First-principles data

r2SCAN run on Sc2Ir2Ga3Al (space group Cm) finished: E_form = -0.82 eV/atom
r2SCAN run on AlNa3F6 (space group Immm) finished: pressure derivative of the band gap = 86.2 meV/GPa, calculated band-gap deformation potential dE_g/d ln V = -3.88 eV, calculated logarithmic volume derivative of the minimum direct bandgap = -3.88 eV, bulk modulus of elasticity = 45.1 GPa
r2SCAN+U run on V3ZnCs2F12 (space group R-3m) finished: cell volume per atom = 15.9 Å^3/atom
r2SCAN run on Sn2IrRhNb2 (space group Pm) finished: cell volume per atom = 19.7 Å^3/atom
r2SCAN run on Lu2O2S (space group P-3m1) finished: average Lu Bader charge = 2.13 e, average O Bader charge = -1.42 e, average S Bader charge = -1.41 e
r2SCAN+rVV10 run on AgAcRaS3 (space group C2/m) finished: b-axis electron effective mass = 0.27 m0, effective electron mass at 5° to the ab-plane normal = 0.28 m0, electron mass 5° off the a-axis = 0.31 m0
r2SCAN+U run on MoLiCsF6 (space group C2) finished: cell volume per atom = 18.1 Å^3/atom
r2SCAN run on V2Ag2O7 (space group C2/m) finished: electron occupation of the 4d subshell per silver atom = 9.4, occupied Ag 4d band center relative to the valence band maximum = -2.76 eV, electron occupation of the 3d subshell per vanadium atom = 2.9, occupied V 3d band center relative to the valence band maximum = -3.81 eV, electron occupation of the 2p subshell per oxygen atom = 4.8, occupied O 2p band center relative to the valence band maximum = -3.06 eV
r2SCAN run on MgFe3Rh4 (space group R-3m) finished: E_form = -0.34 eV/atom
r2SCAN run on Zr3PtGa3 (space group C2/m) finished: Fermi-level DOS projected onto Zr 4d orbitals (per eV per Zr atom) = 0.79, Fermi-level DOS projected onto Pt 5d orbitals (per eV per Pt atom) = 0.23, Fermi-level DOS projected onto Ga 4s orbitals (per eV per Ga atom) = 0.012, Fermi-level DOS projected onto Ga 4p orbitals (per eV per Ga atom) = 0.18
r2SCAN shifted to the HSE06 gap + SOC run on PbCa2SrBr8 (space group P2/m) finished: direct absorption edge (α = 1 μm⁻¹) = 3.90 eV, calculated E_onset − Eg = 0.07 eV, direct absorption edge (α = 10 μm⁻¹) = 4.01 eV, direct absorption coefficient at 589 nm = 0.00 per μm, theoretical maximum power conversion efficiency of a 0.5 μm thick solar cell from direct absorption = 0.1 %
r2SCAN+rVV10 run on needle-like HfSrSe3 (space group Pnma) finished: energy separation ΔE to the next valence band = 0.12 eV
r2SCAN run on AlAu3Sr2Ge4 (space group P-4m2) finished: mass density = 8.48 g/cm^3
r2SCAN+rVV10 run on BiFeLa3 (space group R3m) finished: mass density = 7.88 g/cm^3
r2SCAN run on GaZn4Au (space group Imma) finished: electron occupation of the 5d subshell per gold atom = 9.8, occupied Au 5d band center relative to the Fermi level = -5.25 eV, electron occupation of the 3d subshell per zinc atom = 10, occupied Zn 3d band center relative to the Fermi level = -7.86 eV, electron occupation of the 4s subshell per gallium atom = 1.6, occupied Ga 4s band center relative to the Fermi level = -6.49 eV
r2SCAN run on ordered Ba0.5Ca0.5Ga (space group Pnma) finished: plasma energy ħω_p = 1.20 eV, Fermi velocity vF (rms) = 2.47 ×10⁵ m/s, product of electrical resistivity ρ and carrier mean free path λ = 93.8 ×10⁻¹⁶ Ω m², lowest plasma frequency ωp = 1.02 eV, maximum plasma energy ħω_p = 1.27 eV, resistivity–mean free path product along the best axis = 81.2 ×10⁻¹⁶ Ω m²
r2SCAN shifted to the HSE06 gap run on OsNaTeO6 (space group P312) finished: calculated E_onset − Eg = 0.07 eV, direct absorption edge (α = 10 μm⁻¹) = 2.50 eV, direct absorption coefficient at 589 nm = 0.00 per μm, theoretical maximum power conversion efficiency of a 0.5 μm thick solar cell from direct absorption = 16.1 %
r2SCAN+rVV10 run on C7H15BF3N3O3S (space group P-1) finished: density of states effective mass for electrons = 8.2 m0, NC (300 K) = 5.8e+20 cm^-3, splitting between the lowest and second-lowest conduction bands = 0.06 eV, mh* = 17 m0, hole DOS mass mdh = 14 m0, effective density of states in the valence band at 300 K = 1.3e+21 cm^-3
r2SCAN run on Pt2IrNi2 (space group R-3m) finished: electronic density of states N(EF) with SO coupling = 1.29 per eV per atom, E_coh (SOC) = 5.16 eV/atom
HSE06 run on TiMn2Tl2Se4 (space group C2/m) finished: calculated smallest valence-to-conduction band separation at the same k-point = 1.37 eV, calculated SOC-corrected band gap = 1.22 eV
r2SCAN run on Sc2CoNi2 (space group Immm) finished: single-crystal elastic constant C11 = 202 GPa, single-crystal elastic constant C12 = 111 GPa, single-crystal elastic constant C13 = 86.3 GPa, single-crystal elastic constant C22 = 197 GPa, single-crystal elastic constant C23 = 63.5 GPa, single-crystal elastic constant C33 = 171 GPa
r2SCAN run on HfCu2Na2Se4 (space group C2/m) finished: E above hull = 16 meV/atom, E_coh = 4.00 eV/atom, mass density = 5.92 g/cm^3, spin-orbit-corrected formation energy per atom = -1.064 eV/atom
r2SCAN run on IrBiLi2O6 (space group R3), 193Ir Mössbauer spectrum finished: Ir Mössbauer shift δ (w.r.t. Ir metal) = 0.55 mm/s
r2SCAN run on Zn3Pt2RhY3 (space group P-62m) finished: cell volume per atom = 19.3 Å^3/atom